Simulation summary

With r²SCAN, we obtain for Ta19O20 [Cmmm] a density of 12.91 g/cm3, an energy above the lowest-energy combination of other phases of 24 meV/atom, a cohesive energy per atom of 7.55 eV/atom and a density of states at the Fermi level of 0.25 per eV per atom.